crystal; symmetry; theory; maximum local magnetic moment [μB]; saturation magnetisation μ_0M_s [T]; ferromagnetic stabilization energy relative to the lowest competing magnetic order [meV per magnetic atom]
GdLiO2; R-3m; PBE; 6.78; 0.00; -10
Cl3KrMo; P63/mmc; r2SCAN; 1.85; 0.00; -157